First-principles data

Crystal	System	Method	Remark	Result
α-cristobalite SiO$_{2}$(101) with a single-silanol density of 4.9 nm⁻²	band of the O-H stretch of weakly hydrogen-bonded OH bonded to Si (the lower in wavenumber of 2 such; one mode per cell) at the reacting site after the step Hf-O-H* + ZrCl4 → Hf-O-ZrCl3* + HCl (earlier: HfCl4 binds at O-H and loses Cl as HCl, then H2O replaces the grafted group's Cl with OH, releasing HCl (three times)), 1.6 nm² cell	rev-vdW-DF2	the product may have lower forms	mean length of the stretching bonds 0.983 Å
clean Ru(0001) surface	band of the Mo-Cl stretch of Cl bonded to Mo (mixed with the Ru-O stretch of O bonded to Mo and Ru; one mode per cell) at the reacting site after the step MoO2Cl2 → MoO2Cl* + Cl*, 1.0 nm² cell	rev-vdW-DF2	the product may have lower forms	mean length of the stretching bonds 2.269 Å
Si0.5Ge0.5(100)-(2×1), with one H on each dimer atom	band of the Ge-H stretch of GeH bonded to three Si (mixed with the Ge-H stretch of GeH bonded to Ge and two Si; one mode per cell), 1.2 nm² cell	rev-vdW-DF2	one random arrangement of the alloy	mean length of the stretching bonds 1.554 Å
otherwise hydrogen-covered silicon (110) face	band of the Ge-H stretch of GeH bonded to Ge and two Si (one mode per cell) at the reacting site after the step Si2H6(g) → Si2H5* + H* (at two bonded surface atoms (bare Ge and bare Ge)), 1.3 nm² cell	PBEsol	the product may have lower forms	mean length of the stretching bonds 1.550 Å
germanium (100)-(2×1) surface with one OH group and one hydrogen atom per dimer and the groups lined up on one side of the row	band of the Ge-O stretch of OH bonded to Ge (2 modes per cell) at the reacting site after the step O-H* + SiMe3(NMe2) → O-SiMe3* + HNMe2, 1.3 nm² cell	PBEsol	the product may have lower forms	mean length of the stretching bonds 1.799 Å
AlN(10$\bar{1}$0) passivated with one NH$_{2}$ group on every outermost Al and one H atom on every outermost N	band of the antisymmetric N-H stretch of weakly hydrogen-bonded NH2 bonded to Al (6 modes per cell) at the reacting site before the step N-H* + HfCl4 → N-HfCl3* + HCl, 0.9 nm² cell	rev-vdW-DF2	-	mean length of the stretching bonds 1.023 Å
stepped 4H-SiC(0001) (bilayer steps, H-covered)	band of the C-H stretch of CH bonded to three Si (2 modes per cell) at the reacting site before the step H* + H* → H2(g) (at two neighbouring atoms of a step's edge (C-H and C-H); with very narrow terraces), 2.6 nm² cell	PBEsol	-	mean length of the stretching bonds 1.110 Å
otherwise clean GaN(10-10)	band of the N-H stretch of NH bonded to three Ga (one mode per cell) at the reacting site before the step H* + H* → H2(g) (at two bonded surface atoms (Ga-H and N-H)), 1.3 nm² cell	PBEsol	-	mean length of the stretching bonds 1.030 Å
β-Si3N4(0001) with 6.0 NH2 and 6.0 NH per nm²	band of the symmetric N-H stretch of weakly hydrogen-bonded NH2 bonded to Hf and Si (one mode per cell) at the reacting site after the step N-H* + Hf(OMe)4 → N-Hf(OMe)3* + MeOH, 1.5 nm² cell	rev-vdW-DF2	the product may have lower forms	mean length of the stretching bonds 1.022 Å
HfO$_{2}$($\bar{1}$11) (monoclinic, hydroxylated, terminal OH 2.3/nm², bridging OH 2.3/nm²)	band of the O-H stretch of hydrogen-bonded OH bonded to two Hf (the higher in wavenumber of 2 such; one mode per cell) at the reacting site after the step O-H* + WF6 → O-WF5* + HF, 1.3 nm² cell	PBEsol	the product may have lower forms	mean length of the stretching bonds 0.991 Å
W(110), with half a layer of O in threefold hollows (2×1)	band of the antisymmetric W-O stretch of O bonded to three W (the lower in wavenumber of 2 such; 8 modes per cell), 1.1 nm² cell	r2SCAN+rVV10	-	mean length of the stretching bonds 2.053 Å; Cartesian force constant between the bond's two atoms (along the bond) 8.1 eV/Å²
In$_{2}$O$_{3}$(111) (bixbyite, hydroxylated, 3.4 bridging OH/nm²)	band of the Hf-O stretch of O bonded to Hf and three In (mixed with the skeletal bend at In bonded to six O; one mode per cell) at the reacting site after the step O-H* + HfCl4 → O-HfCl3* + HCl, 1.8 nm² cell	r2SCAN+rVV10	the product may have lower forms	mean length of the stretching bonds 1.939 Å; Cartesian force constant between the bond's two atoms (along the bond) 19.2 eV/Å²; share of the named motion in the band 64 %